Calculations on thermal ALD of CoAl on Al/Co-terminated CoAl(110) from Co(Me-amd)2, then Al(CH3)2Cl, then H2 (doses: 10 Pa for 2 s then 100 Pa for 10 s then 100 Pa for 10 s, with 5 s purges, Me-amd: N,N'-dimethylacetamidinate) with a mean-field microkinetic model on RPBE//rev-vdW-DF2 (worse than guessing on published processes) (remark: this model missed its lab check; the model has no sink for the precursor's carbon, so any that stays limits growth; no growth of CoAl; that may be false, as this functional puts deposition too far uphill) yield a net Al deposition per ALD cycle at 200 °C of 0.015 atoms/nm², a net Co deposition per ALD cycle at 200 °C of 0.015 atoms/nm², a net Al deposition per ALD cycle at 300 °C of 0.0073 atoms/nm² and a net Al deposition per ALD cycle at 400 °C of 0.018 atoms/nm².
With a mean-field microkinetic model on RPBE//rev-vdW-DF2 (worse than guessing on published processes), we obtain for thermal ALD of CuAl on Al/Cu-terminated η2-CuAl(001) (axes b < c < a) from [Cu(Me-amd)]2, then Al(C2H5)3 (doses: 10 Pa for 2 s then 100 Pa for 10 s, with 5 s purges, Me-amd: N,N'-dimethylacetamidinate) (remark: this model missed its lab check; growth from the precursor alone may be false; the precursor already loosens a ligand as it lands; the model has no sink for the precursor's carbon, so any that stays limits growth; unlimited, CVD-like growth from an endless supply of gas, off the film's composition, with solid AlN favoured; the co-reactant alone keeps depositing its own metal) a net Al deposition per ALD cycle at 300 °C of 7.0 atoms/nm² and a net Cu deposition per ALD cycle at 300 °C of 4.6 atoms/nm².